Simulation summary

## tetragonal Sc-Pd-Ga-Sn compound Sc₆Pd₂Ga₃Sn (space group I4mm)
DFT-PBEsol results
density of states within about 0.4 eV of the Fermi level: 0.723 states/eV per atom
highest zone-centre vibration of the computed cell: 270.0 cm⁻¹
energy of mixing from Sc3PdGa2 and Sc3PdSn2 in the P4/mmm structure: 19.12 meV/atom

## orthorhombic CaTeO₄ (space group Pbcn), S replacing O (S_O) (next to 2 Te), 1 out of 32
DFT-PBEsol results
remark: doubtful: the cell isn't fully relaxed
substitution energy: 2.99 eV

## MgMnVP2O8F2 (space group P-1)
DFT-PBEsol results
computed widest gap near the Fermi level: 0.589 eV
computed gap between filled and empty levels: 0.000 eV

## cubic Yb-Ga compound YbGa (space group Pm-3m), (110) facet, d_slab = 12.4 Å
MS-PBEl results
work function: 3.24 eV

## Mg2HfO4 (space group C2/m), (100) surface, 21.1 Å film
hybrid DFT (HSE06) results
surface energy: 0.74 J/m2

## tetragonal Ti₂Pt₂NiCuAl₂ (space group P-4m2), Ga replacing Cu (Ga_Cu), 1 out of 4
optB88-vdW results
remark: doubtful: it includes the strain energy of another functional's geometry
substitution energy: 0.38 eV

## La3Rh2AgIn3 (space group P31m), neutral La-on-In antisite, 27-atom cell
HSEsol results
density of states within about 0.4 eV of the Fermi level: 0.510 states/eV per atom

## orthorhombic BaBF₅ (space group Amm2)
DFT (r2SCAN) results
volume: 13.6 Å³/atom